First-principles data

monoclinic Co₃IrPt₈ [C2/m] | GGA-PBEsol | average distance between Ir and its 12 nearest neighbours 2.714 Å | average distance between Co and its 12 nearest neighbours 2.695 Å
orthorhombic Ir₅RhCo₄ [Amm2] | GGA-PBEsol | average distance between Ir and its 12 nearest neighbours 2.614 Å